- trigonal Mg₂SiO₄ (dimagnesium silicate) [P3̄m1, No. 164], -1.5% uniaxial deformation along [11̄00]: HSE06 hybrid DFT onset of the high-absorption region (α ≥ 10/μm) 7.769 eV, 589 nm reflectivity 5.411 %, n(589 nm) 1.606, absorption index k at 589 nm 0.000, n(193 nm) 1.762, absorption index k at 193 nm 0.000; vs experiment: unstrained Mg2SiO4 (olivine): refractive index 1.651 (at 589 nm, mean index)